Task: estimate the DSH result for CaO2 [#71].
Answer: theoretical smallest direct gap 6.917 eV

Q: What does TM give for In2Al2PSb3 [Pmm2]?
A: The theoretical smallest direct gap is 0.628 eV.